Computed values

At the vdW-DF-cx level, a sheet of ordered Hf0.5Ti0.5VSe4 (#12) (1L nanosheet) shows an electron work function of 5.56 eV.
At the r²SCAN level, a sheet of NiNb2S4Se2 (C2/m) (2 layers) shows an electron work function of 5.47 eV.
At the r²SCAN level, the (110) surface of ScTiPd2 (P4/mmm) (8.9 Å film) shows an electron work function of 3.74 eV.
At the r²SCAN level, the YPtAl(010) surface (#62) (8.7 Å slab) shows an electron work function of 3.95 eV.
According to BEEF-vdW, the ordered Mg0.5Zn0.5Sc(110) surface (#225) (4.8 Å slab) has an electron work function of 3.85 eV.
At the optB88-vdW level, the (110) surface of WRu2Zn (P4/mmm) (6.5 Å film) shows an electron work function of 5.09 eV.
According to PBEsol, the LaCoPdP2(110) surface (#129) (8.2 Å slab) has an electron work function of 4.02 eV.
At the r²SCAN level, the LaSc2Ga2(100) surface (#139) (8.8 Å slab) shows an electron work function of 3.10 eV.
At the r²SCAN level, the GdPdSb(10-10) surface (#186) (3.9 Å slab) shows an electron work function of 4.57 eV.
At the HSEsol level, the (110) surface of Ba8ZnGa2 (C2/m) (16.4 Å film) shows an electron work function of 2.31 eV.
According to SOGGA, the Hf2CuIn(100) surface (#139) (11.0 Å slab) has an electron work function of 4.05 eV.
According to HSE06, the HfRhGe(10-10) surface (#189) (22.7 Å slab) has an electron work function of 3.92 eV.
According to BEEF-vdW, the Pt3Zn2(10-11) surface (#166) (9.7 Å slab) has an electron work function of 5.06 eV.
According to HSEsol, the (110) surface of Zr4NbPd3 (P4/mmm) (9.6 Å film) has an electron work function of 4.02 eV.
At the r²SCAN+rVV10+SOC level, a sheet of ordered ZrS0.5Se0.5Te (#6) (number of layers: 4) shows an electron work function of 4.95 eV.
According to HSE06, the YCu4P2(001) surface (#136) (5.6 Å slab) has an electron work function of 4.09 eV.